DFT results

With PBEsol+DMFT, we obtain for Hf3ZrFe4 [P4/mmm] a largest lasting moment of a d shell in the paramagnet of 0.229 μB, a largest instantaneous moment of a d shell of 1.672 μB and a mass enhancement of the quasiparticles of 1.414.

With PBEsol+DMFT, we obtain for the S_Ti× defect in TiSnS₂Se₂ [Cm, No. 8] (cell size N_atoms = 36) a largest lasting moment of a d shell in the paramagnet of 0.039 μB and a largest instantaneous moment of a d shell of 1.452 μB.